r2SCAN+rVV10//rev-vdW-DF2 run on ligand loss from Mo(N(CH3)2)2* to give Mo(N(CH3)2)* and N(CH3)2* on Mo(110) (remark: the same calculation in rev-vdW-DF2 missed its lab check) finished: transition-state energy relative to the adsorbed reactant = 1.00 eV
r2SCAN+rVV10//rev-vdW-DF2 run on dissociation of adsorbed CHCH2OH into adsorbed CCH2OH and H on Ru(0001) (remark: the same calculation in rev-vdW-DF2 missed its lab check) finished: transition-state energy relative to the adsorbed reactant = 0.19 eV